Computed values

LDA run on TiSSe (space group P3m1) finished: density of states within about 0.4 eV of the Fermi level = 0.294 states/eV per atom